Calculated properties

Formula, System, Theory, Remark, Result
InAlP2 (P-4m2) with Te on 6.25% of the P sites (1.4×10²¹ cm⁻³), "ordered alloy, periodic array of neutral dopants, at the undoped r2SCAN lattice, no spin-orbit coupling", TASK on r2SCAN geometries, the same calculation in HSE06 missed its lab check, "electron optical mass parallel to c for the rigid-band host at equal carrier concentration 0.381 m₀; optical effective mass perpendicular to the c axis (undoped host, rigid bands, same electron concentration) 0.504 m₀"
2H-MoS2 (P63/mmc) with Ta on 3.12% of the Mo sites (5.8×10²⁰ cm⁻³), "bulk layered crystal, periodic array of neutral dopants, at the undoped r2SCAN+rVV10 lattice, no spin-orbit coupling", LAK on r2SCAN+rVV10 geometries, the same calculation in HSE06 missed its lab check, rigid-band optical effective mass of the undoped host along the c axis at the same hole density 1.05 m₀; optical effective mass perpendicular to the c axis of the undoped host in the rigid-band approximation at the same hole concentration 0.759 m₀